DFT results

Compound	Space group	Method	Result
BaGa2Pd5	Immm, no. 71	DFT-PBEsol	Debye temperature ΘD from the average sound velocity 272.8 K
ZnTa2O6	Imm2	DFT-HSE06	unit-cell edge length a 5.616 Å; unit cell dimension b 7.486 Å; c-axis length 5.162 Å; density ρ 8.008 g/cc; ⟨dNN⟩ 1.937 Å; smallest interatomic separation 1.915 Å